Simulation summary

formula, space group, system, method, remark, result
extra Sb atom in fluorosilicate glass (SiOF) with 7% F, -, "charge +2, Fermi level at mid-gap, mean over cells' lowest sites", r2SCAN+rVV10 on r2SCAN geometries, not checked against measurements; the glass is a bond-switching model, solution energy with respect to elemental bulk Sb 4.81 eV; E_sol (ref. free Sb atom) 2.02 eV
nickel monoaluminide, "Pm-3m, No. 221", "argon interstitial (Ar(i)), most stable site, Ar next to 4 Ni and 2 Al, Ar taken from Ar gas", r2SCAN meta-GGA, "not checked against measurements; the small cell strains the interstitial, raising its energy", solution energy E_sol excluding zero-point energy 11.81 eV; dissolution energy including zero-point vibrational energy 11.86 eV
cobalt, "P6_3/mmc, No. 194", "H bound to a monovacancy, ferromagnetic, H next to 5 Co, including the vacancy's formation, H taken from H2 gas", PBEsol on rescaled RPBE geometries, not checked against measurements, solution energy E_sol excluding zero-point energy 1.76 eV; ZPE-corrected solution energy (ZPE from RPBE) 1.78 eV
an extra Ru atom in hydrogenated amorphous silicon nitride (SiN:H) with 20% H, -, "charge +3, Fermi level at mid-gap, mean over cells' lowest sites", DD-PBE0 on r2SCAN geometries, not checked against measurements; the glass is a bond-switching model; charge or spin leaves the guest in some cells; the guest binds to a flaw of the glass in some cells; this method may prefer other sites, E_sol (ref. free Ru atom) 0.66 eV